Relaxed structures from a DFT study of Sb on As's site at the Ga core of the 30° Shockley partial in GaAs (F-43m)

They can include metastable forms and reference structures, such as a clean host or a free molecule. Learned potentials proposed many of the starting structures, and made any amorphous part.

The defect in the dipole's cell (As287Ga288Sb, charge -2), relaxed in r2SCAN:
576
Lattice="21.4436 -19.6645 0.9696 20.3312 19.6645 -0.8532 0 0 16.0337" pbc="T T T"
As 12.494 9.397 -0.364
Ga 28.727 10.241 -0.28
As 17.192 6.128 -0.19
As 24.151 6.127 -0.152
Ga 19.511 6.94 -0.154
Ga 26.456 6.948 -0.203
As 19.49 9.395 -0.163
As 26.429 9.397 -0.204
Ga 14.827 10.209 -0.235
Ga 21.807 10.213 -0.154
As 14.859 12.671 -0.205
Ga 24.214 3.675 -0.101
As 21.814 12.667 -0.115
Ga 17.19 13.488 -0.127
Ga 24.127 13.492 -0.14
As 24.161 15.944 -0.062
Ga 15.154 0.39 0.033
As 17.255 15.944 -0.038
Ga 19.585 16.775 -0.008
As 12.892 -0.438 0.062
Ga 26.851 -2.853 0.229
Ga 12.951 -2.892 0.264
Sb 31.65 -3.567 0.367
Ga 10.73 -6.252 0.474
Ga 31.624 -6.189 0.493
As 10.716 -3.847 0.476
As 8.398 -6.995 0.608
Ga 6.134 -2.872 0.746
Ga 34.127 -2.766 0.888
As 6.215 -0.41 0.937
Ga 3.959 0.42 0.983
As 41.202 -0.425 1.115
Ga 38.924 0.413 1.171
As 4.226 2.875 1.216
As 34.194 -0.334 1.298
Ga 6.594 3.663 1.291
As 6.64 6.13 1.377
Ga 34.49 3.747 1.511
As 34.528 6.188 1.541
Ga 8.985 6.919 1.548
Ga 11.334 10.229 1.625
As 11.414 2.792 1.673
As 32.19 2.992 1.678
As 13.686 6.118 1.714
Ga 29.908 7.003 1.675
As 29.893 9.439 1.699
Ga 13.727 3.654 1.784
Ga 27.673 3.688 1.85
As 27.62 6.142 1.792
Ga 16.01 6.938 1.8
As 16 9.397 1.783
As 22.963 9.392 1.846
Ga 18.325 10.212 1.839
Ga 25.272 10.211 1.81
As 25.268 12.658 1.846
As 9.513 -0.613 1.95
As 18.43 2.855 1.899
As 25.378 2.859 1.908
Ga 20.738 3.671 1.913
As 20.679 6.124 1.858
Ga 22.989 6.94 1.852
As 18.343 12.669 1.879
Ga 20.664 13.49 1.9
As 23.215 -0.419 2.042
As 30.025 -0.379 1.971
Ga 11.701 0.357 2.045
Ga 18.574 0.403 2.044
Ga 25.513 0.406 2.007
As 20.716 15.944 1.986
Ga 23.035 16.78 1.967
As 16.287 -0.42 2.073
As 18.727 -16.787 2.214
Ga 21.042 -15.959 2.184
As 21.038 -3.686 2.183
Ga 16.397 -2.872 2.198
Ga 23.346 -2.87 2.185
As 21.107 -13.503 2.256
Ga 16.5 -12.668 2.314
Ga 23.429 -12.686 2.268
As 16.503 -10.219 2.334
As 23.449 -10.228 2.291
Ga 18.812 -9.405 2.29
Ga 25.774 -9.417 2.336
As 18.789 -6.954 2.269
As 25.766 -6.958 2.305
Ga 14.156 -6.151 2.337
Ga 21.099 -6.139 2.253
As 14.108 -3.703 2.273
As 28.015 -3.677 2.296
Ga 28.093 -6.137 2.377
Ga 30.306 -2.781 2.414
Ga 32.172 0.65 2.384
As 30.448 -10.267 2.479
Ga 11.881 -9.44 2.459
As 11.868 -7.007 2.479
As 32.8 -6.965 2.55
Ga 9.555 -2.965 2.464
Ga 7.242 -6.186 2.632
As 7.254 -3.752 2.702
Ga 35.139 -6.158 2.757
As 35.225 -3.698 2.875
Ga 7.536 0.382 2.935
Ga 37.571 -2.891 2.96
As 2.824 -0.42 2.978
Ga 0.547 0.418 3.039
As 37.792 -0.435 3.164
Ga 35.52 0.386 3.264
As 7.788 2.829 3.301
As 35.621 2.868 3.47
Ga 10.165 3.583 3.601
As 10.162 6.072 3.586
Ga 33.38 6.997 3.564
Ga 31.083 3.853 3.691
As 31.05 6.266 3.682
Ga 12.492 6.918 3.695
As 12.5 9.392 3.653
Ga 28.738 10.233 3.725
As 14.93 2.844 3.829
As 28.832 2.884 3.849
As 17.19 6.124 3.82
Ga 26.461 6.956 3.802
As 19.49 9.394 3.845
As 26.433 9.404 3.803
Ga 14.828 10.216 3.777
As 14.85 12.68 3.809
As 21.912 2.854 3.928
Ga 17.244 3.668 3.882
Ga 24.213 3.674 3.906
As 24.157 6.128 3.854
Ga 19.508 6.939 3.855
Ga 21.807 10.213 3.854
As 21.818 12.668 3.892
Ga 17.184 13.487 3.887
Ga 24.133 13.493 3.867
As 24.176 15.947 3.944
Ga 22.049 0.402 4.035
Ga 28.9 0.411 3.988
As 17.253 15.942 3.992
Ga 19.579 16.777 4.01
As 12.805 -0.442 4.107
As 19.757 -0.417 4.051
As 26.623 -0.416 4.055
Ga 15.093 0.393 4.055
As 22.184 -16.783 4.18
Ga 17.583 -15.958 4.239
Ga 24.521 -15.959 4.194
As 17.569 -3.69 4.204
As 24.511 -3.692 4.221
Ga 19.867 -2.869 4.175
As 17.643 -13.502 4.302
As 24.587 -13.501 4.273
Ga 19.954 -12.683 4.269
Ga 26.924 -12.695 4.339
As 19.967 -10.227 4.292
Ga 15.348 -9.405 4.348
Ga 22.283 -9.412 4.291
As 15.324 -6.96 4.332
As 22.264 -6.958 4.268
Ga 17.626 -6.14 4.273
Ga 24.583 -6.145 4.293
Ga 12.941 -2.891 4.276
Ga 26.82 -2.864 4.259
As 13.048 -10.235 4.439
As 26.951 -10.228 4.353
As 29.296 -6.936 4.407
As 31.654 -3.58 4.423
Ga 29.287 -9.414 4.456
Ga 10.699 -6.17 4.485
Ga 31.625 -6.069 4.499
As 10.663 -3.727 4.49
As 8.395 -6.992 4.615
Ga 6.163 -2.894 4.748
Ga 34.041 -2.837 4.863
As 6.311 -0.432 4.903
Ga 32.252 0.651 4.867
Ga 4.03 0.414 4.971
As 41.161 -0.422 5.144
Ga 38.876 0.414 5.214
As 4.241 2.874 5.219
As 34.377 -0.424 5.283
Ga 6.602 3.67 5.292
As 6.645 6.137 5.38
Ga 34.509 3.757 5.491
As 34.535 6.194 5.546
As 32.225 2.978 5.64
Ga 8.99 6.921 5.556
Ga 11.328 10.251 5.622
As 11.394 2.794 5.68
As 13.683 6.109 5.727
Ga 29.902 7.014 5.714
As 29.891 9.447 5.721
Ga 13.721 3.643 5.799
Ga 27.661 3.701 5.833
As 27.613 6.152 5.804
Ga 16.008 6.934 5.808
As 16.001 9.394 5.79
Ga 18.326 10.207 5.847
Ga 25.272 10.21 5.818
As 30.235 -0.347 5.946
As 18.433 2.855 5.906
As 25.37 2.861 5.917
Ga 20.741 3.671 5.92
As 20.68 6.124 5.865
Ga 22.991 6.94 5.858
As 22.963 9.391 5.853
As 18.346 12.663 5.885
As 25.266 12.656 5.857
Ga 20.668 13.488 5.906
Ga 18.585 0.404 6.035
Ga 25.475 0.407 6.042
As 20.726 15.942 5.991
Ga 23.043 16.782 5.971
As 16.302 -0.423 6.054
As 23.188 -0.421 6.066
Ga 11.589 0.36 6.085
As 18.718 -16.786 6.228
Ga 21.037 -15.958 6.197
As 21.029 -3.688 6.197
Ga 16.399 -2.874 6.198
Ga 23.334 -2.871 6.202
As 21.105 -13.501 6.266
Ga 16.505 -12.664 6.32
Ga 23.428 -12.681 6.277
As 16.504 -10.217 6.344
As 23.452 -10.223 6.299
Ga 18.812 -9.404 6.3
Ga 25.779 -9.41 6.345
As 18.787 -6.954 6.281
As 25.774 -6.949 6.312
Ga 14.159 -6.153 6.34
Ga 21.096 -6.14 6.264
As 14.111 -3.706 6.275
As 28.068 -3.656 6.285
Ga 30.396 -2.782 6.332
Ga 28.101 -6.119 6.381
As 30.451 -10.262 6.488
Ga 11.881 -9.44 6.452
As 11.87 -7.008 6.453
As 32.79 -6.935 6.544
Ga 7.24 -6.192 6.644
Ga 9.54 -2.971 6.558
As 7.243 -3.759 6.728
Ga 35.13 -6.148 6.778
As 35.176 -3.688 6.885
Ga 37.529 -2.878 6.966
As 9.574 -0.605 7.013
As 2.851 -0.417 6.957
Ga 0.574 0.418 7.023
Ga 7.398 0.396 6.966
As 37.703 -0.417 7.209
Ga 35.41 0.445 7.342
As 7.764 2.833 7.31
As 35.599 2.903 7.486
Ga 10.155 3.575 7.618
As 10.157 6.067 7.596
Ga 33.374 6.99 7.57
Ga 31.081 3.734 7.676
As 31.069 6.183 7.68
Ga 12.486 6.923 7.7
As 12.495 9.402 7.652
Ga 28.727 10.242 7.737
As 14.94 2.838 7.837
As 28.807 2.892 7.839
As 17.194 6.127 7.827
Ga 26.453 6.954 7.814
As 26.428 9.401 7.813
Ga 14.828 10.212 7.782
As 14.854 12.675 7.813
Ga 28.992 0.447 7.908
As 21.909 2.854 7.938
Ga 17.247 3.671 7.889
Ga 24.21 3.677 7.915
As 24.15 6.129 7.865
Ga 19.512 6.939 7.863
As 19.492 9.394 7.854
Ga 21.808 10.212 7.863
As 21.816 12.666 7.901
Ga 17.187 13.486 7.889
Ga 24.129 13.491 7.877
As 26.693 -0.406 8.027
Ga 15.155 0.388 8.05
As 17.251 15.942 7.979
As 24.166 15.943 7.954
Ga 19.583 16.776 8.008
As 12.892 -0.439 8.079
As 19.732 -0.418 8.067
Ga 22.024 0.402 8.052
As 22.192 -16.784 8.185
Ga 24.527 -15.96 8.198
As 17.556 -3.689 8.215
As 24.532 -3.683 8.219
Ga 19.854 -2.869 8.185
Ga 26.851 -2.856 8.247
Ga 17.579 -15.958 8.252
As 17.639 -13.5 8.312
As 24.59 -13.501 8.278
Ga 19.952 -12.683 8.278
Ga 26.927 -12.698 8.347
As 19.969 -10.226 8.3
Ga 22.286 -9.41 8.299
As 15.315 -6.962 8.342
As 22.27 -6.954 8.275
Ga 17.618 -6.14 8.283
Ga 24.589 -6.139 8.299
Ga 12.951 -2.892 8.281
As 13.035 -10.232 8.448
As 26.952 -10.231 8.361
Ga 15.34 -9.41 8.358
As 29.293 -6.934 8.414
As 31.643 -3.584 8.406
Ga 29.285 -9.411 8.464
Ga 10.73 -6.251 8.49
Ga 31.623 -6.068 8.509
As 10.716 -3.846 8.492
As 8.399 -6.994 8.625
Ga 6.137 -2.872 8.762
Ga 34 -2.806 8.885
As 6.217 -0.409 8.954
Ga 3.961 0.421 9
As 41.2 -0.424 9.133
Ga 38.92 0.412 9.189
As 4.228 2.877 9.233
As 34.161 -0.364 9.304
Ga 6.596 3.666 9.308
As 6.642 6.133 9.394
Ga 34.488 3.748 9.527
As 34.527 6.188 9.557
Ga 8.987 6.923 9.564
Ga 11.329 10.25 9.629
As 11.414 2.791 9.689
As 32.187 2.999 9.692
As 13.688 6.114 9.727
Ga 29.907 7.005 9.691
As 29.893 9.44 9.715
Ga 13.728 3.652 9.799
As 27.618 6.146 9.807
Ga 16.011 6.938 9.816
As 16.002 9.398 9.798
Ga 25.272 10.212 9.828
As 18.43 2.855 9.916
As 25.376 2.861 9.922
Ga 20.738 3.671 9.93
Ga 27.669 3.694 9.861
As 20.679 6.124 9.876
Ga 22.989 6.941 9.87
As 22.963 9.392 9.863
Ga 18.326 10.211 9.854
As 18.344 12.667 9.893
As 25.269 12.659 9.864
Ga 20.666 13.489 9.915
As 9.514 -0.614 9.967
As 30.036 -0.402 9.964
Ga 25.508 0.407 10.017
As 20.721 15.943 9.997
Ga 23.038 16.78 9.981
As 16.286 -0.421 10.09
As 23.211 -0.418 10.056
Ga 11.702 0.356 10.061
Ga 18.573 0.404 10.061
As 18.727 -16.788 10.232
Ga 21.042 -15.959 10.201
As 21.032 -3.687 10.197
Ga 16.396 -2.872 10.216
Ga 23.339 -2.87 10.197
As 21.107 -13.503 10.273
Ga 16.499 -12.668 10.331
Ga 23.43 -12.686 10.284
As 23.45 -10.228 10.307
Ga 18.811 -9.406 10.307
As 18.788 -6.955 10.286
As 25.765 -6.957 10.32
Ga 21.097 -6.139 10.27
As 14.107 -3.702 10.291
As 28.044 -3.675 10.293
Ga 30.368 -2.818 10.317
As 16.502 -10.219 10.351
Ga 25.776 -9.415 10.352
Ga 14.155 -6.151 10.354
Ga 28.09 -6.133 10.389
Ga 32.164 0.658 10.389
As 30.45 -10.261 10.494
Ga 11.881 -9.439 10.476
As 11.868 -7.006 10.496
Ga 9.556 -2.965 10.481
As 32.793 -6.935 10.55
Ga 7.242 -6.186 10.649
As 7.256 -3.753 10.719
Ga 35.135 -6.15 10.776
As 35.19 -3.691 10.869
Ga 37.549 -2.891 10.962
As 2.824 -0.42 10.993
Ga 7.536 0.382 10.952
Ga 0.547 0.418 11.054
As 37.781 -0.436 11.177
Ga 35.499 0.365 11.275
As 7.788 2.829 11.317
As 35.614 2.854 11.482
Ga 10.165 3.583 11.617
As 10.163 6.072 11.6
Ga 33.378 6.998 11.579
Ga 31.08 3.855 11.706
As 31.049 6.268 11.699
Ga 12.493 6.916 11.703
As 12.502 9.389 11.651
Ga 28.738 10.233 11.743
As 14.93 2.844 11.846
As 17.19 6.124 11.836
Ga 26.462 6.956 11.82
As 26.433 9.404 11.821
Ga 14.828 10.217 11.79
As 14.85 12.682 11.823
As 21.912 2.854 11.945
As 28.831 2.881 11.85
Ga 17.244 3.668 11.9
Ga 24.213 3.674 11.922
As 24.157 6.128 11.871
Ga 19.508 6.939 11.872
As 19.49 9.394 11.862
Ga 21.807 10.213 11.871
As 21.818 12.668 11.909
Ga 17.185 13.487 11.9
Ga 24.133 13.493 11.884
Ga 28.893 0.407 11.974
As 17.256 15.942 11.987
As 24.176 15.947 11.96
Ga 19.582 16.777 12.015
As 12.805 -0.442 12.125
As 19.757 -0.417 12.068
As 26.617 -0.418 12.061
Ga 15.093 0.394 12.073
Ga 22.049 0.402 12.05
As 22.185 -16.783 12.197
Ga 24.521 -15.959 12.211
As 17.569 -3.69 12.222
As 24.51 -3.693 12.223
Ga 19.867 -2.869 12.192
Ga 26.819 -2.865 12.25
Ga 17.577 -15.964 12.253
As 17.64 -13.506 12.318
As 24.587 -13.501 12.29
Ga 19.951 -12.686 12.285
As 19.966 -10.229 12.308
Ga 22.282 -9.414 12.307
As 15.324 -6.96 12.349
As 22.263 -6.959 12.284
Ga 17.626 -6.14 12.29
Ga 24.582 -6.147 12.308
Ga 12.941 -2.89 12.293
Ga 26.924 -12.695 12.356
As 26.951 -10.229 12.369
Ga 15.347 -9.405 12.365
As 29.296 -6.938 12.418
As 31.654 -3.58 12.378
As 13.048 -10.234 12.456
Ga 29.287 -9.415 12.474
Ga 10.699 -6.17 12.502
Ga 31.624 -6.068 12.514
As 10.664 -3.727 12.508
As 8.395 -6.992 12.633
Ga 6.163 -2.894 12.765
Ga 34.039 -2.84 12.88
As 6.312 -0.432 12.919
Ga 32.246 0.657 12.871
Ga 4.03 0.413 12.987
As 41.159 -0.423 13.157
Ga 38.872 0.414 13.227
As 4.24 2.872 13.235
As 34.364 -0.426 13.305
Ga 6.602 3.668 13.309
As 6.644 6.133 13.397
Ga 34.508 3.757 13.501
As 34.535 6.194 13.56
Ga 8.989 6.918 13.571
Ga 11.336 10.229 13.625
As 11.393 2.794 13.696
As 32.224 2.979 13.655
As 13.681 6.111 13.74
Ga 29.903 7.012 13.732
As 29.891 9.445 13.739
Ga 13.72 3.644 13.814
Ga 27.666 3.691 13.845
As 27.616 6.145 13.818
Ga 16.007 6.934 13.824
As 15.999 9.394 13.805
Ga 25.272 10.209 13.837
As 30.211 -0.315 13.935
As 18.434 2.855 13.923
As 25.371 2.859 13.933
Ga 20.741 3.67 13.938
As 20.68 6.124 13.883
Ga 22.991 6.939 13.875
As 22.962 9.391 13.871
Ga 18.325 10.209 13.863
As 18.346 12.665 13.9
As 25.266 12.655 13.875
Ga 20.667 13.489 13.921
As 20.722 15.943 14.003
Ga 23.04 16.782 13.986
As 16.303 -0.422 14.072
As 23.19 -0.422 14.081
Ga 11.588 0.36 14.101
Ga 18.587 0.404 14.053
Ga 25.476 0.406 14.053
As 18.717 -16.787 14.243
Ga 21.036 -15.959 14.212
As 21.034 -3.688 14.212
Ga 16.401 -2.873 14.216
Ga 23.342 -2.872 14.213
Ga 30.326 -2.74 14.22
As 21.103 -13.502 14.282
Ga 16.505 -12.664 14.336
Ga 23.426 -12.683 14.293
As 23.45 -10.225 14.315
Ga 18.812 -9.404 14.317
As 18.787 -6.954 14.297
As 25.772 -6.952 14.328
Ga 21.097 -6.14 14.281
As 14.112 -3.705 14.292
As 28.035 -3.661 14.278
As 16.504 -10.217 14.361
Ga 25.777 -9.413 14.361
Ga 14.159 -6.153 14.357
Ga 28.101 -6.127 14.392
As 30.451 -10.268 14.504
Ga 11.881 -9.44 14.469
As 11.87 -7.008 14.47
As 32.802 -6.967 14.543
Ga 9.539 -2.971 14.575
Ga 7.239 -6.192 14.662
As 7.242 -3.76 14.746
Ga 35.134 -6.149 14.796
As 35.213 -3.686 14.891
Ga 37.555 -2.88 14.966
As 9.573 -0.605 15.031
As 2.85 -0.418 14.972
Ga 0.572 0.416 15.037
Ga 7.397 0.396 14.983
As 37.707 -0.419 15.223
As 7.764 2.832 15.327
Ga 35.419 0.457 15.353
As 35.601 2.912 15.498
Ga 10.155 3.574 15.634
As 10.157 6.066 15.613
Ga 33.375 6.989 15.587
Ga 31.083 3.73 15.696
As 31.07 6.181 15.698
Ga 12.487 6.92 15.717
Ga 28.986 0.444 15.929
As 14.938 2.841 15.854
As 28.809 2.889 15.857
Ga 17.247 3.672 15.906
As 26.689 -0.406 16.044
As 21.912 2.853 15.955
As 19.735 -0.418 16.084
Ga 22.028 0.4 16.069
As 22.189 -16.786 16.2
Ga 24.524 -15.964 16.214
As 17.56 -3.689 16.232
As 24.534 -3.685 16.236
Ga 19.86 -2.869 16.202
Ga 17.582 -15.954 16.267
As 17.64 -13.498 16.328
As 24.585 -13.507 16.294
Ga 19.953 -12.681 16.295
As 19.97 -10.226 16.317
Ga 22.286 -9.41 16.316
As 22.27 -6.954 16.292
Ga 17.619 -6.14 16.299
Ga 24.59 -6.14 16.316
Ga 26.921 -12.708 16.363
As 26.941 -10.245 16.378
Ga 15.34 -9.41 16.374
As 15.316 -6.962 16.359
As 29.275 -6.966 16.43
As 13.036 -10.233 16.464
Ga 29.271 -9.434 16.481
